| Formula | Symmetry | Theory | Result |
|---|---|---|---|
| ZrTi3Sb2As2 | P3m1, trigonal | DFT-r2SCAN | 5p orbital population per Sb atom (occupied states) 3.7; band center ε_5p − E_F of occupied Sb states -3.05 eV; 4s orbital population per As atom (occupied states) 1.5; band center ε_4s − E_F of occupied As states -11.93 eV; 4p orbital population per As atom (occupied states) 3.8; band center ε_4p − E_F of occupied As states -3.96 eV |
| Rb2Cu3NpF12 | C2 | r2SCAN+U+rVV10 | 5f orbital population per Np atom (occupied states) 3.7; occupied Np 5f band centre relative to the VBM -0.87 eV; 2p orbital population per F atom (occupied states) 5.6; occupied F 2p band centre relative to the VBM -4.28 eV |
| Fr2KNbTe4 | I-42m, tetragonal | r2SCAN+rVV10 | 3p orbital population per K atom (occupied states) 6.0; occupied K 3p band centre relative to the VBM -13.68 eV; 4d orbital population per Nb atom (occupied states) 4.0; occupied Nb 4d band centre relative to the VBM -1.69 eV; 5s orbital population per Te atom (occupied states) 1.8; occupied Te 5s band centre relative to the VBM -9.80 eV |
| Y3CuGeSe7 | P63, hexagonal | DFT-r2SCAN | 4p orbital population per Se atom (occupied states) 4.6; occupied Se 4p band centre relative to the VBM -2.60 eV |
| CsAgCrCl6 | C2 | r2SCAN+U+rVV10 | 5p orbital population per Cs atom (occupied states) 6.0; occupied Cs 5p band centre relative to the VBM -6.73 eV; 4d orbital population per Ag atom (occupied states) 9.5; occupied Ag 4d band centre relative to the VBM -3.01 eV; 3d orbital population per Cr atom (occupied states) 4.4; occupied Cr 3d band centre relative to the VBM -2.36 eV |
| CoMnGaSe4 | P4122, tetragonal | DFT-r2SCAN | 4p orbital population per Ga atom (occupied states) 1.7; 4p orbital population per Se atom (occupied states) 4.6; band center ε_4p − E_F of occupied Se states -3.58 eV |
| BaPd2Zn3 | Cmcm, orthorhombic | DFT-r2SCAN | 5p orbital population per Ba atom (occupied states) 6.0; band center ε_5p − E_F of occupied Ba states -13.98 eV; 4d orbital population per Pd atom (occupied states) 9.6; band center ε_4d − E_F of occupied Pd states -3.17 eV; 3d orbital population per Zn atom (occupied states) 10; band center ε_3d − E_F of occupied Zn states -7.39 eV |
| Zr3AuAl3 | Cmcm, orthorhombic | DFT-r2SCAN | 4d orbital population per Zr atom (occupied states) 3.1; band center ε_4d − E_F of occupied Zr states -1.38 eV; 5d orbital population per Au atom (occupied states) 9.5; band center ε_5d − E_F of occupied Au states -5.61 eV; 3p orbital population per Al atom (occupied states) 2.4; band center ε_3p − E_F of occupied Al states -2.61 eV |
| LaIn2Ge2 | P-3m1, trigonal | DFT-r2SCAN | 5d orbital population per La atom (occupied states) 2.0; band center ε_5d − E_F of occupied La states -2.84 eV; 4f orbital population per La atom (occupied states) 0.2; band center ε_4f − E_F of occupied La states -1.69 eV; 5s orbital population per In atom (occupied states) 1.1; band center ε_5s − E_F of occupied In states -5.98 eV |
| ScZrRuRh | P4mm | DFT-r2SCAN | 3d orbital population per Sc atom (occupied states) 1.7; band center ε_3d − E_F of occupied Sc states -2.54 eV; 4d orbital population per Zr atom (occupied states) 2.9; band center ε_4d − E_F of occupied Zr states -3.05 eV; 4d orbital population per Ru atom (occupied states) 7.4; band center ε_4d − E_F of occupied Ru states -2.56 eV |
| MgSe2O6F2 | P-3 | r2SCAN+rVV10 | 4p orbital population per Se atom (occupied states) 1.4; occupied Se 4p band centre relative to the VBM -5.10 eV; 2p orbital population per O atom (occupied states) 4.9; occupied O 2p band centre relative to the VBM -1.78 eV; 2p orbital population per F atom (occupied states) 5.4; occupied F 2p band centre relative to the VBM -3.63 eV |
| CoAg3Zn4 | P4/mmm, tetragonal | DFT-r2SCAN | 3d orbital population per Co atom (occupied states) 8.0; band center ε_3d − E_F of occupied Co states -2.15 eV; 4d orbital population per Ag atom (occupied states) 9.9; band center ε_4d − E_F of occupied Ag states -5.40 eV; 3d orbital population per Zn atom (occupied states) 10; band center ε_3d − E_F of occupied Zn states -7.69 eV |
| SnNbMoO6 | P42nm, tetragonal | r2SCAN+U | 5s orbital population per Sn atom (occupied states) 0.6; occupied Sn 5s band centre relative to the VBM -7.90 eV; 5p orbital population per Sn atom (occupied states) 0.8; occupied Sn 5p band centre relative to the VBM -5.66 eV; 4d orbital population per Nb atom (occupied states) 2.5; occupied Nb 4d band centre relative to the VBM -5.24 eV |
| BaCu(CO3)F2 | Pbcm, orthorhombic | DFT-r2SCAN | 5p orbital population per Ba atom (occupied states) 6.0; occupied Ba 5p band centre relative to the VBM -11.42 eV; 3d orbital population per Cu atom (occupied states) 9.2; occupied Cu 3d band centre relative to the VBM -2.37 eV; 2p orbital population per C atom (occupied states) 1.4; occupied C 2p band centre relative to the VBM -7.17 eV |
| Sb2OSe2 | Cmc21, orthorhombic | DFT-r2SCAN | 4p orbital population per Se atom (occupied states) 4.5; occupied Se 4p band centre relative to the VBM -2.67 eV |
| U2RuPt3Si4 | P-4m2, tetragonal | DFT-r2SCAN | 5d orbital population per Pt atom (occupied states) 8.8; band center ε_5d − E_F of occupied Pt states -4.85 eV; 3p orbital population per Si atom (occupied states) 2.7; band center ε_3p − E_F of occupied Si states -4.19 eV |
| BaAsS2 | C2, monoclinic | r2SCAN+rVV10 | 5p orbital population per Ba atom (occupied states) 6.0; occupied Ba 5p band centre relative to the VBM -12.61 eV; 4s orbital population per As atom (occupied states) 1.7; occupied As 4s band centre relative to the VBM -10.54 eV; 4p orbital population per As atom (occupied states) 3.1; 3p orbital population per S atom (occupied states) 4.9 |
| La4BBr5 | C2/m, monoclinic | r2SCAN+rVV10 | 5d orbital population per La atom (occupied states) 1.9; band center ε_5d − E_F of occupied La states -2.58 eV; 4f orbital population per La atom (occupied states) 0.1; band center ε_4f − E_F of occupied La states -2.62 eV; 2p orbital population per B atom (occupied states) 2.4; band center ε_2p − E_F of occupied B states -0.97 eV |
| MnCo2As | Fm-3m | DFT-r2SCAN | 4p orbital population per As atom (occupied states) 3.9; band center ε_4p − E_F of occupied As states -5.78 eV |
| Fe4B6O12S | Cm, monoclinic | r2SCAN+U | 3p orbital population per S atom (occupied states) 5.1; occupied S 3p band centre relative to the VBM -3.17 eV |
| La2Ag15In2 | R-3m, rhombohedral | DFT-r2SCAN | 5s orbital population per In atom (occupied states) 1.4; band center ε_5s − E_F of occupied In states -5.45 eV; 5p orbital population per In atom (occupied states) 2.5; band center ε_5p − E_F of occupied In states -2.99 eV |
| C13H19ClO3 | P-1, triclinic | r2SCAN+rVV10 | 2p orbital population per C atom (occupied states) 2.8; occupied C 2p band centre relative to the VBM -4.65 eV; 1s orbital population per H atom (occupied states) 0.7; occupied H 1s band centre relative to the VBM -4.86 eV; 2p orbital population per O atom (occupied states) 4.6; occupied O 2p band centre relative to the VBM -3.41 eV |
| Li2CeO3 | Cmmm, orthorhombic | DFT-r2SCAN | 5d orbital population per Ce atom (occupied states) 1.5; occupied Ce 5d band centre relative to the VBM -2.27 eV; 4f orbital population per Ce atom (occupied states) 0.9; occupied Ce 4f band centre relative to the VBM -0.84 eV; 2p orbital population per O atom (occupied states) 4.9; occupied O 2p band centre relative to the VBM -1.42 eV |
| La3U2Tc4 | C2/m, monoclinic | DFT-r2SCAN | 5d orbital population per La atom (occupied states) 2.1; band center ε_5d − E_F of occupied La states -1.49 eV; 4f orbital population per La atom (occupied states) 0.1; band center ε_4f − E_F of occupied La states -1.35 eV; 6d orbital population per U atom (occupied states) 3.2; band center ε_6d − E_F of occupied U states -2.51 eV |